Simulation summary

RbTl2InBr4 (P2/m, No. 10) was studied in RS-DDH, where its calculated widest band gap in the vicinity of the Fermi level equals 3.007 eV and its calculated energy gap between occupied and unoccupied states equals 3.007 eV.
Within HISS, ordered Zr0.75Ti0.25N (I4/mmm, No. 139) is found to have a D(E) averaged from about 0.4 eV below to about 0.4 eV above EF of 0.328 states/eV per atom.
MnPtCu2 (I4/mmm, No. 139) was studied in DFT (r2SCAN), where its length of lattice vector a equals 3.738 Å and its cell parameter along the c axis equals 7.578 Å.
Sc2Ir6B (Fm-3m, No. 225) was studied in N12 (remark: doubtful), where its D(E) averaged from about 0.4 eV below to about 0.4 eV above EF equals 0.464 states/eV per atom.
Li substituting for Ag (Li_Ag) in PtAgCu5Al (R3m, No. 160) (on 1 of 4 sublattice sites) was studied in r2SCAN+SOC, where its D(E) averaged from about 0.4 eV below to about 0.4 eV above EF equals 0.342 states/eV per atom.
Al substituting for Si (Al_Si) in CeMo2CSi2 (P4/mmm, No. 123) (on 1 of 8 sublattice sites) was studied in optB86b-vdW (remark: doubtful: it includes the strain energy of another functional's geometry), where its ΔE_sub equals 0.61 eV.
Within r2SCAN+D3(BJ)-ATM+SOC, the Ta2RuPt(100) surface (I4/mmm, No. 139) (film 4.0 angstroms in thickness) is found to have a surface formation energy of 3.01 J/m².
Within DFT (r2SCAN), a 2D slab of TaS2 is found to have a work function Φ of 5.13 eV.